Computed values

crystal  functional  remark  pressure [GPa]
non-crystalline SiC1.917N1.25 (2.791 g/cc)  r2SCAN+rVV10  a learned potential made the glass  2.1
non-crystalline Si0.662C0.085N0.254:H (29 at.% H, 2.487 g/cc)  r2SCAN+rVV10  a learned potential made the glass  7.6
non-crystalline SiC1.778 (2.861 g/cc)  r2SCAN+rVV10  a learned potential made the glass  0.6
non-crystalline Si0.64N0.36:H (50 at.% H, 1.859 g/cc)  r2SCAN+rVV10  a learned potential made the glass  3.1
non-crystalline SiB0.312C1.812 (2.629 g/cc)  r2SCAN+rVV10  a learned potential made the glass  -5.7
non-crystalline C:H (44 at.% H, 2.308 g/cc)  r2SCAN+rVV10  a learned potential made the glass; the glass is under strong stress  25.4